Simulation summary

Calculations on a bilayer of GaSe-type Ga2SSe (S-Ga-Ga-Se from the bottom) on GaS sliding from AbbA BaaB to AbbA CbbC stacking (sites lettered from the bottom, anions in capitals, strained to a common lattice) with r2SCAN+rVV10 (remark: not checked against measurements; the shear stress is rough) yield a peak interlayer shear stress (out of AbbA BaaB stacking) of 294 MPa.